Formula	Symmetry	Method	Result
BaCoO2	P3121	r2SCAN+U	rms displacement along one axis at 0 K (Ba) 0.039 Å; rms displacement along one axis at 0 K (Co) 0.043 Å; rms displacement along one axis at 0 K (O) 0.065 Å
BiScO3	C2/c	DFT-r2SCAN	rms displacement along one axis at 0 K (Bi) 0.032 Å; rms displacement along one axis at 0 K (Sc) 0.041 Å; rms displacement along one axis at 0 K (O) 0.060 Å
Y4ZrN5	I4/m	DFT-r2SCAN	rms displacement along one axis at 0 K (Y) 0.033 Å; rms displacement along one axis at 0 K (Zr) 0.035 Å; rms displacement along one axis at 0 K (N) 0.055 Å
Cd3TeS2	Fdd2	r2SCAN+rVV10	rms displacement along one axis at 0 K (Cd) 0.048 Å; rms displacement along one axis at 0 K (Te) 0.043 Å; rms displacement along one axis at 0 K (S) 0.054 Å
SrZn(SeO4)2	R-3	DFT-r2SCAN	rms displacement along one axis at 0 K (Sr) 0.051 Å; rms displacement along one axis at 0 K (Zn) 0.045 Å; rms displacement along one axis at 0 K (Se) 0.037 Å; rms displacement along one axis at 0 K (O) 0.063 Å
RbNbO3	P-1	DFT-r2SCAN	rms displacement along one axis at 0 K (Rb) 0.059 Å; rms displacement along one axis at 0 K (Nb) 0.036 Å; rms displacement along one axis at 0 K (O) 0.062 Å
SrCr2O4	Pmmn	r2SCAN+U	rms displacement along one axis at 0 K (Sr) 0.039 Å; rms displacement along one axis at 0 K (Cr) 0.036 Å; rms displacement along one axis at 0 K (O) 0.051 Å
Rb2Gd4Cu4S9	C2/m	DFT-r2SCAN	rms displacement along one axis at 0 K (Rb) 0.050 Å; rms displacement along one axis at 0 K (Gd) 0.035 Å; rms displacement along one axis at 0 K (Cu) 0.055 Å; rms displacement along one axis at 0 K (S) 0.051 Å
Ca3As4	Fdd2	r2SCAN+rVV10	rms displacement along one axis at 0 K (Ca) 0.053 Å; rms displacement along one axis at 0 K (As) 0.045 Å
hexagonal RhB	-	DFT-r2SCAN	rms displacement along one axis at 0 K (Rh) 0.032 Å; rms displacement along one axis at 0 K (B) 0.060 Å
AgCuCr4Se8	F-43m	DFT-r2SCAN	rms displacement along one axis at 0 K (Ag) 0.043 Å; rms displacement along one axis at 0 K (Cu) 0.048 Å; rms displacement along one axis at 0 K (Cr) 0.045 Å; rms displacement along one axis at 0 K (Se) 0.041 Å
YbIn	Pm-3m	DFT-r2SCAN	rms displacement along one axis at 0 K (Yb) 0.040 Å; rms displacement along one axis at 0 K (In) 0.044 Å
margarosanite (Ca2PbSi3O9)	-	DFT-r2SCAN	rms displacement along one axis at 0 K (Ca) 0.049 Å; rms displacement along one axis at 0 K (Pb) 0.036 Å; rms displacement along one axis at 0 K (Si) 0.042 Å; rms displacement along one axis at 0 K (O) 0.058 Å
AgVO3	R-3	DFT-r2SCAN	rms displacement along one axis at 0 K (Ag) 0.044 Å; rms displacement along one axis at 0 K (V) 0.041 Å; rms displacement along one axis at 0 K (O) 0.059 Å
LiNbO3-type ZnTiO3	R3c	DFT-r2SCAN	rms displacement along one axis at 0 K (Zn) 0.043 Å; rms displacement along one axis at 0 K (Ti) 0.038 Å; rms displacement along one axis at 0 K (O) 0.055 Å
ordered Sr0.5Ca0.5SnO3	Pmc21	DFT-r2SCAN	rms displacement along one axis at 0 K (Sr) 0.039 Å; rms displacement along one axis at 0 K (Ca) 0.050 Å; rms displacement along one axis at 0 K (Sn) 0.029 Å; rms displacement along one axis at 0 K (O) 0.057 Å